Formula; Space group; Method; Compression modulus [GPa]
L12 HfAl3; Pm-3m, No. 221; DFT (r2SCAN); 114
ThAl2; P6/mmm; DFT (r2SCAN); 91
ZnSb2F8; C2/m, No. 12; DFT (r2SCAN); 35
La2Zn6Si3; P-62m; DFT (r2SCAN); 87
LiIn5Te8; P-42m, No. 111; r²SCAN+rVV10; 27
Ge2SiSe6; C2/c, No. 15; r²SCAN+rVV10; 28
Bi2InS4Cl; C2/m, No. 12; r²SCAN+rVV10; 49
TaCoSi; Pnma; r²SCAN+rVV10; 258
Hf2Ge; P-62m; DFT (r2SCAN); 140
HfRuP; P-62m, No. 189; DFT (r2SCAN); 235
Fe3CoGa; Cm; r²SCAN+rVV10; 170
Ca2TiWO6; P21/c; r²SCAN+U+rVV10; 191
Nd3CuGe2; Pnma, No. 62; DFT (r2SCAN); 69
Mg4CdSe5; P3m1, No. 156; r²SCAN+rVV10; 51
Pd3Sn2P; Cmc21, No. 36; DFT (r2SCAN); 118
Sr3In11; Immm, No. 71; r²SCAN+rVV10; 43
Tl2Te5O13; P-1, No. 2; r²SCAN+rVV10; 45
TlCu3Se2; C2/m, No. 12; DFT (r2SCAN); 45
CaCu9Si2; I41/amd, No. 141; DFT (r2SCAN); 127
Na2CdSnS4; I-4; DFT (r2SCAN); 30
Ta3C; R-3m, No. 166; DFT (r2SCAN); 244
Ca2Zn(PO4)2; P-1, No. 2; DFT (r2SCAN); 75
AlSiP3; Pnma, No. 62; DFT (r2SCAN); 92
Sr4PdCd3; P4/mmm; r²SCAN+rVV10; 33